Relaxed structures from a DFT study of Cl on S's site at the intrinsic stacking fault on (111) in ZnS (F-43m)

They can include metastable forms and reference structures, such as a clean host or a free molecule. Learned potentials proposed many of the starting structures, and made any amorphous part.

A guest at one site (ClS95Zn96, charge +1), relaxed in r2SCAN:
192
Lattice="11.4345 -6.6017 0 0 13.2034 0 0 0 24.9151" pbc="T T T"
S 5.713 -3.298 2.32
S 9.513 -3.298 2.312
Cl 0 0.001 2.324
S 3.821 0.014 2.312
S 7.623 0.001 2.315
S 1.922 3.303 2.312
S 5.721 3.304 2.32
S 9.536 3.287 2.312
S 0 6.598 2.32
S 3.812 6.603 2.315
S 7.614 6.616 2.312
S 1.899 9.889 2.312
Zn 7.607 -4.391 3.123
Zn 5.732 -1.101 3.109
Zn 9.523 -1.085 3.109
Zn 3.827 2.211 3.123
Zn 7.614 2.19 3.109
Zn 1.911 5.517 3.109
Zn 5.702 5.5 3.109
Zn 0 8.785 3.123
Zn 3.821 8.791 3.109
Zn 2.095 -1.208 3.182
Zn 0 2.419 3.182
Zn 9.34 5.394 3.182
S 7.615 -4.396 5.441
S 5.714 -1.097 5.435
S 9.528 -1.103 5.435
S 3.819 2.206 5.441
S 7.627 2.203 5.435
S 1.906 5.498 5.435
S 5.72 5.505 5.435
S 0 8.795 5.441
S 3.808 8.805 5.435
S 1.899 -1.096 5.454
S 0 2.194 5.454
S 9.535 5.506 5.454
Zn 9.508 -5.488 6.236
Zn 3.823 -2.206 6.239
Zn 7.619 -2.193 6.229
Zn 1.927 1.114 6.236
Zn 5.725 1.101 6.229
Zn 9.525 1.095 6.229
Zn 0 4.416 6.239
Zn 3.815 4.409 6.229
Zn 7.611 4.395 6.239
Zn 1.91 7.697 6.229
Zn 5.71 7.703 6.229
Zn 0 10.98 6.236
S 9.528 -5.5 8.553
S 3.811 -2.199 8.556
S 7.622 -2.199 8.552
S 1.906 1.102 8.553
S 5.719 1.102 8.552
S 9.529 1.1 8.552
S 0 4.401 8.556
S 3.813 4.403 8.552
S 7.624 4.403 8.556
S 1.906 7.702 8.552
S 5.716 7.704 8.552
S 0 11.003 8.553
Zn 5.718 -3.3 9.343
Zn 9.526 -3.298 9.343
Zn 0 0.001 9.342
Zn 3.815 0.003 9.343
Zn 7.623 0.001 9.343
Zn 1.909 3.304 9.343
Zn 5.716 3.301 9.343
Zn 9.528 3.298 9.343
Zn 0 6.604 9.343
Zn 3.811 6.603 9.343
Zn 7.62 6.604 9.343
Zn 1.906 9.9 9.343
S 5.717 -3.3 11.672
S 9.528 -3.3 11.672
S 0 0.001 11.671
S 3.811 0.001 11.672
S 7.623 0.001 11.673
S 1.906 3.302 11.672
S 5.717 3.302 11.672
S 9.529 3.302 11.672
S 0 6.603 11.672
S 3.811 6.603 11.673
S 7.623 6.603 11.672
S 1.905 9.903 11.672
Zn 9.529 -5.5 12.458
Zn 3.811 -2.2 12.457
Zn 7.623 -2.199 12.458
Zn 1.906 1.101 12.458
Zn 5.717 1.101 12.458
Zn 9.529 1.101 12.458
Zn 0 4.402 12.457
Zn 3.812 4.402 12.458
Zn 7.623 4.402 12.457
Zn 1.906 7.703 12.458
Zn 5.717 7.703 12.458
Zn 0 11.004 12.458
S 9.529 -5.501 14.792
S 3.811 -2.199 14.792
S 7.623 -2.2 14.792
S 1.905 1.101 14.792
S 5.717 1.101 14.792
S 9.529 1.102 14.792
S 0 4.402 14.792
S 3.811 4.402 14.792
S 7.623 4.402 14.792
S 1.906 7.703 14.792
S 5.718 7.703 14.792
S 0 11.004 14.792
Zn 5.717 -3.3 15.566
Zn 9.529 -3.3 15.566
Zn 0 0.001 15.567
Zn 3.811 0.001 15.566
Zn 7.623 0.001 15.565
Zn 1.905 3.302 15.566
Zn 5.717 3.302 15.566
Zn 9.529 3.302 15.566
Zn 0 6.603 15.566
Zn 3.811 6.603 15.565
Zn 7.623 6.603 15.566
Zn 1.906 9.904 15.566
S 5.717 -3.299 17.901
S 9.529 -3.3 17.903
S 0 0.001 17.904
S 3.811 0.001 17.903
S 7.623 0.001 17.901
S 1.905 3.302 17.903
S 5.718 3.302 17.901
S 9.529 3.302 17.903
S 0 6.602 17.901
S 3.811 6.603 17.901
S 7.623 6.603 17.903
S 1.906 9.904 17.903
Zn 7.622 -4.4 18.667
Zn 1.906 -1.099 18.67
Zn 5.718 -1.099 18.669
Zn 9.528 -1.099 18.669
Zn 0 2.202 18.67
Zn 3.812 2.202 18.667
Zn 7.623 2.201 18.669
Zn 1.906 5.503 18.669
Zn 5.717 5.503 18.669
Zn 9.529 5.502 18.67
Zn 0 8.802 18.667
Zn 3.812 8.803 18.669
S 7.619 -4.398 21.01
S 1.906 -1.099 21.015
S 5.718 -1.098 21.01
S 9.528 -1.099 21.01
S 0 2.201 21.015
S 3.816 2.204 21.01
S 7.623 2.201 21.01
S 1.907 5.502 21.01
S 5.717 5.503 21.01
S 9.529 5.503 21.015
S 0 8.798 21.01
S 3.811 8.803 21.01
Zn 9.52 -5.495 21.762
Zn 3.815 -2.202 21.772
Zn 7.623 -2.197 21.777
Zn 1.914 1.106 21.762
Zn 5.72 1.101 21.777
Zn 9.527 1.1 21.777
Zn 0 4.407 21.772
Zn 3.812 4.405 21.777
Zn 7.619 4.4 21.772
Zn 1.908 7.701 21.777
Zn 5.715 7.702 21.777
Zn 0 10.994 21.762
S 9.512 -5.491 24.124
S 3.819 -2.204 24.118
S 7.623 -2.199 24.121
S 1.922 1.111 24.124
S 5.718 1.101 24.121
S 9.528 1.101 24.121
S 0 4.41 24.118
S 3.812 4.403 24.121
S 7.616 4.398 24.118
S 1.906 7.702 24.121
S 5.717 7.703 24.121
S 0 10.985 24.124
Zn 0 0.001 24.66
Zn 5.724 -3.304 24.897
Zn 9.533 -3.279 24.883
Zn 3.828 -0.013 24.883
Zn 7.623 0.001 24.891
Zn 1.901 3.323 24.883
Zn 5.711 3.298 24.897
Zn 9.508 3.295 24.883
Zn 0 6.611 24.897
Zn 3.812 6.603 24.891
Zn 7.607 6.588 24.883
Zn 1.926 9.897 24.883

A guest at one site (ClS95Zn96, charge +1), relaxed in r2SCAN:
192
Lattice="11.4345 -6.6017 0 0 13.2034 0 0 0 24.9151" pbc="T T T"
Zn 9.513 -3.291 0.011
Zn 5.733 3.311 0.011
Zn 1.906 9.885 0.011
Zn 4.001 -0.109 0.07
Zn 1.906 3.519 0.07
Zn 11.246 6.494 0.07
S 5.714 -3.299 2.323
S 9.521 -3.296 2.329
S 0.007 0.004 2.342
S 3.806 0.004 2.342
S 7.62 0.003 2.323
S 1.906 3.294 2.342
S 5.725 3.306 2.329
S 9.533 3.303 2.323
S 0 6.598 2.323
S 3.812 6.598 2.323
S 7.626 6.605 2.323
S 1.906 9.894 2.329
Zn 11.414 -4.388 3.124
Zn 5.729 -1.107 3.127
Zn 9.525 -1.093 3.117
Zn 3.833 2.213 3.124
Zn 7.631 2.201 3.117
Zn 11.431 2.195 3.117
Zn 1.906 5.516 3.127
Zn 5.721 5.509 3.117
Zn 9.517 5.495 3.127
Zn 3.816 8.797 3.117
Zn 7.616 8.803 3.117
Zn 1.906 12.08 3.124
S 7.622 -4.4 5.44
S 1.906 -1.1 5.441
S 5.717 -1.099 5.444
S 9.528 -1.099 5.44
S 0 2.201 5.441
S 3.812 2.202 5.441
S 7.625 2.202 5.44
S 1.906 5.501 5.444
S 5.719 5.503 5.44
S 9.53 5.502 5.444
S 0 8.801 5.44
S 3.812 8.801 5.44
Zn 9.526 -5.499 6.226
Zn 7.624 -2.201 6.226
Zn 11.432 -2.198 6.226
Zn 1.906 1.101 6.225
Zn 5.721 1.102 6.226
Zn 9.529 1.101 6.227
Zn 3.815 4.404 6.226
Zn 7.622 4.401 6.226
Zn 1.906 7.704 6.226
Zn 5.717 7.703 6.227
Zn 0 11 6.226
Zn 3.812 11 6.226
S 9.529 -5.5 8.552
S 3.811 -2.2 8.552
S 7.623 -2.2 8.552
S 1.906 1.101 8.55
S 5.717 1.101 8.552
S 9.529 1.101 8.552
S 0 4.401 8.552
S 3.812 4.402 8.552
S 7.623 4.402 8.552
S 1.906 7.702 8.552
S 5.717 7.703 8.552
S 0.001 11.003 8.552
Zn 5.717 -3.3 9.335
Zn 9.528 -3.3 9.336
Zn 0 0.001 9.335
Zn 3.812 0.001 9.335
Zn 7.623 0.001 9.335
Zn 1.906 3.302 9.335
Zn 5.718 3.302 9.336
Zn 9.529 3.301 9.335
Zn 0 6.602 9.335
Zn 3.812 6.602 9.335
Zn 7.623 6.602 9.335
Zn 1.906 9.903 9.336
S 5.717 -3.3 11.67
S 9.529 -3.3 11.671
S 0 0.001 11.67
S 3.811 0.001 11.67
S 7.623 0.001 11.67
S 1.906 3.301 11.67
S 5.717 3.301 11.671
S 9.529 3.302 11.67
S 0 6.602 11.67
S 3.812 6.602 11.67
S 7.623 6.603 11.67
S 1.906 9.903 11.671
Zn 9.529 -5.501 12.45
Zn 3.812 -2.2 12.45
Zn 7.623 -2.2 12.449
Zn 5.717 1.101 12.45
Zn 9.529 1.101 12.449
Zn 0 4.402 12.45
Zn 3.811 4.402 12.45
Zn 7.623 4.402 12.449
Zn 1.906 7.702 12.449
Zn 5.717 7.703 12.449
Zn 0 11.004 12.45
Zn 1.906 1.101 12.45
S 9.529 -5.501 14.79
S 3.811 -2.2 14.79
S 7.622 -2.2 14.789
S 1.906 1.101 14.791
S 5.717 1.101 14.79
S 9.529 1.101 14.788
S 0 4.401 14.79
S 3.811 4.401 14.79
S 7.624 4.402 14.789
S 1.906 7.702 14.789
S 5.717 7.703 14.788
S 0 11.004 14.79
Zn 5.717 -3.301 15.557
Zn 9.528 -3.3 15.555
Zn 0 0 15.558
Zn 3.812 0 15.558
Zn 7.624 0.001 15.557
Zn 1.906 3.302 15.558
Zn 5.718 3.302 15.555
Zn 9.529 3.301 15.557
Zn 0 6.603 15.557
Zn 3.812 6.603 15.557
Zn 7.622 6.603 15.557
Zn 1.906 9.902 15.555
S 5.717 -3.301 17.898
S 9.524 -3.298 17.898
S 0 0.001 17.903
S 3.811 0.001 17.903
S 7.623 0.001 17.898
S 1.906 3.301 17.903
S 5.722 3.304 17.898
S 9.529 3.301 17.898
S -0.001 6.602 17.898
S 3.812 6.602 17.898
S 7.623 6.603 17.898
S 1.906 9.898 17.898
Zn 11.426 -4.396 18.649
Zn 3.82 2.206 18.65
Zn 1.906 12.094 18.649
Zn 5.721 -1.102 18.66
Zn 9.528 -1.097 18.665
Zn 7.625 2.2 18.665
Zn 11.433 2.2 18.665
Zn 1.906 5.506 18.66
Zn 5.718 5.504 18.665
Zn 9.525 5.5 18.659
Zn 3.813 8.801 18.665
Zn 7.621 8.802 18.665
S 7.622 -4.401 21.009
S 11.418 -4.391 21.012
S 5.724 -1.104 21.005
S 9.529 -1.099 21.009
S 3.828 2.211 21.012
S 7.624 2.201 21.009
S 1.906 5.51 21.005
S 5.718 5.503 21.009
S 9.522 5.498 21.005
S 0 8.802 21.009
S 3.812 8.802 21.009
S 1.906 12.084 21.012
Zn 1.906 1.101 21.547
Zn 3.832 -2.207 21.771
Zn 7.63 -2.204 21.784
Zn 5.734 1.087 21.771
Zn 9.529 1.101 21.779
Zn 0.005 4.423 21.771
Zn 3.807 4.423 21.771
Zn 7.617 4.398 21.784
Zn 11.414 4.395 21.771
Zn 1.906 7.71 21.784
Zn 5.717 7.703 21.779
Zn 9.513 7.688 21.771
S 9.52 -5.488 24.115
S 7.619 -2.198 24.123
S 11.419 -2.199 24.115
Cl 1.906 1.101 24.127
S 5.727 1.114 24.115
S 9.529 1.101 24.118
S 3.828 4.403 24.115
S 7.627 4.404 24.123
S 1.906 7.698 24.123
S 5.718 7.702 24.118
S 0.007 10.989 24.115
S 3.805 10.989 24.115
Zn 7.638 -0.002 24.912
Zn 11.429 0.015 24.912
Zn 9.52 3.29 24.912
Zn 3.817 6.616 24.912
Zn 7.608 6.6 24.912
Zn 5.727 9.891 24.912
